First-principles data

TiVSi4 (#38), (010) face, 6.9 Å thick layer
functional: DFT-PBEsol
work function φ: 4.58 eV

breithauptite (nickel monoantimonide), (10-10) face, 6.9 Å thick layer
functional: DFT (LDA)
N(E) within ~0.2 eV of EF: 0.834 states/eV per atom

ordered GeSb2Se0.5Te3.5 (#8), 2D form, 1L
functional: r2SCAN+rVV10
remark: doubtful
electron affinity: 4.76 eV

CoNiB2 (#38), (010) face, 7.3 Å thick layer
functional: DFT-PBE
mean nearest-neighbor separation: 1.923 Å
separation of the film's two opposite outermost atomic planes: 5.792 Å
shortest interatomic contact: 1.734 Å

ordered PbS0.5Se0.5 (#123), (110) face, 6.0 Å thick layer
functional: PW91
remark: doubtful: it includes the strain energy of another functional's geometry
surface energy σ: 0.12 J/m2

ordered GaTe0.25Se0.25S0.5 (#8), 2D form, 2 ML
functional: HSE06@PBE
remark: doubtful
electron affinity: 4.22 eV

MnSnO3 (R3c)
functional: PET-OMat-S (machine-learned potential)
remark: not the ground state
bulk modulus B0: 152 GPa
experiment: MnSnO3 (perovskite, Pnma): bulk modulus = 196 GPa (powder, isothermal, high-pressure phase, extrapolated to zero pressure, K' assumed 4, diamond anvil cell XRD)

CrWMo2O12 (#1)
functional: PET-OMat-S (machine-learned potential)
G_Hill: 36.84 GPa
isotropic Young's modulus in the Voigt–Reuss–Hill (VRH) scheme: 93.05 GPa
highest zone-center phonon frequency of the computed cell: 939.6 cm^-1

AuIn2 (#225), (110) face, 4.6 Å thick layer
functional: DFT (LDA)
remark: doubtful
N(E) within ~0.2 eV of EF: 0.547 states/eV per atom

AgAuF4 (silver tetrafluoroaurate) (#140), neutral silver antisite on the gold site (Ag_Au), 24-atom cell, μi = μi(pure element)
functional: DFT (r2SCAN)
remark: doubtful
defect formation enthalpy ΔHf: -0.19 eV

21R-carborundum
functional: PBE+D4
calculated largest gap near EF: 2.096 eV
calculated electronic gap between occupied and empty levels: 2.096 eV
experiment: band gap = 2.86 eV (21R, exciton energy gap, at 4.2 or 6 K)

ordered Zr0.25Ti1.75N (#38), (010) face, 7.0 Å thick layer
functional: PET-OMAD-S (machine-learned potential)
surface energy σ: 2.21 J/m2

MgCdZn2O4 (Amm2), (010) surface, 4.0 Å film
functional: DFT (LDA)
work function φ: 5.96 eV

AlN (aluminium nitride), neutral aluminum monovacancy (V_Al), 36-atom supercell
functional: optB88-vdW
maximum atom-resolved spin moment: 0.619 Bohr magnetons

GeTi3O8 (#71), neutral oxygen monovacancy (V_O) (site 1 of 3), 36-atom supercell
functional: DFT-PBEsol
average outward breathing displacement of the defect's nearest neighbours: 0.304 Å
largest atomic shift in the host crystal: 0.324 Å

ordered GaSe0.5S0.5, 2D form
functional: SCAN
remark: doubtful
electron affinity: 3.77 eV